Computed values

At the PBEsol ΔSCF on r²SCAN geometries level, the complex formed by S replacing O and Al replacing Si in low quartz (silica) (charge +3, atom: S with 2 O at 1.60 to 1.78 Å, part of the defect) (remark: such values missed their lab check, which had only other elements; less sure, as charge may have moved towards the hole) shows a S 2p core-level shift with respect to S_O in the 0 charge state of 6.31 eV.